C_i at the Σ3 (112)[1-10] STGB in CsCl-type NiAl, solute coverage 1.24 atoms/nm² / r2SCAN meta-GGA (remark: not checked against measurements) / minimum E_seg with respect to an equivalent bulk NiAl site (negative if bound) -1.19 eV